Mn2CoAl (space group F-43m) (+3% biaxial strain in the (110) plane, other dimensions held) was studied in DFT (PBEsol) (remark: doubtful; without LO-TO splitting), where its maximum zone-center phonon frequency (no LO-TO splitting) equals 362 cm^-1. Within CHGNet 0.3.0 (machine-learned potential), trigonal Pb2SnSTe2 (space group P3m1) (1.5 GPa) (remark: without LO-TO splitting) is found to have a maximum zone-center phonon frequency (no LO-TO splitting) of 147 cm^-1. W2MoSiC4 (space group P3m1) was studied in DFT (PBEsol) (remark: without LO-TO splitting), where its maximum zone-center phonon frequency (no LO-TO splitting) equals 778 cm^-1. trigonal Pd2In3 (space group P-3m1) ([0001] axis strained uniaxially by +1.2%) was studied in DFT (PBEsol) (remark: doubtful: the k-mesh, or the interpolation on it, may be too coarse; without LO-TO splitting), where its maximum zone-center phonon frequency (no LO-TO splitting) equals 178 cm^-1. Within DFT (PBEsol), trigonal Cd2Hg2SSe3 (space group P3m1) (remark: without LO-TO splitting) is found to have a maximum zone-center phonon frequency (no LO-TO splitting) of 265 cm^-1. Within HSE06+D3(BJ), trigonal WVS3Se (space group P3m1) (remark: without LO-TO splitting) is found to have a maximum zone-center phonon frequency (no LO-TO splitting) of 479 cm^-1. rhombohedral Cd2Zn3S2Se3 (space group R3m) was studied in HSE06 hybrid DFT (remark: without LO-TO splitting), where its maximum zone-center phonon frequency (no LO-TO splitting) equals 323 cm^-1. Within optB88-vdW, rhombohedral lithium hafnium chloride (Li2HfCl6) (space group R-3) (remark: without LO-TO splitting) is found to have a maximum zone-center phonon frequency (no LO-TO splitting) of 323 cm^-1. Within GAM, TaRu5Si4 (space group P4/mmm) (remark: without LO-TO splitting) is found to have a maximum zone-center phonon frequency (no LO-TO splitting) of 479 cm^-1. orthorhombic Pd3In (space group Pmmn) was studied in PET-MAD-S 1.6 (machine-learned potential) (remark: without LO-TO splitting), where its maximum zone-center phonon frequency (no LO-TO splitting) equals 200 cm^-1. rhombohedral La2Ge2Se (space group R-3m) (+1.5% shear deformation between [0001] and [11-20]) was studied in DFT (PBEsol) (remark: without LO-TO splitting), where its maximum zone-center phonon frequency (no LO-TO splitting) equals 203 cm^-1. orthorhombic AgHS (space group Aem2) (under biaxial strain of -1.5% in the (100) plane) was studied in HSE06+D3 (remark: without LO-TO splitting), where its maximum zone-center phonon frequency (no LO-TO splitting) equals 2558 cm^-1. monoclinic VTaGe4 (space group C2/m) was studied in HSE12s (remark: without LO-TO splitting), where its maximum zone-center phonon frequency (no LO-TO splitting) equals 269 cm^-1. Within DFT (PBEsol), WC-type TaC (space group P-6m2) (remark: without LO-TO splitting) is found to have a maximum zone-center phonon frequency (no LO-TO splitting) of 524 cm^-1. Within DFT (PBEsol), Sc2HfCu (space group P4/mmm) (+1% uniaxial strain along [001]) (remark: without LO-TO splitting) is found to have a maximum zone-center phonon frequency (no LO-TO splitting) of 192 cm^-1. Within DFT (PBEsol), hexagonal Ti6HfAl (space group P-6m2) ((0001) biaxial strain, ε∥ = +1%, ε⊥ = 0) (remark: without LO-TO splitting) is found to have a maximum zone-center phonon frequency (no LO-TO splitting) of 274 cm^-1.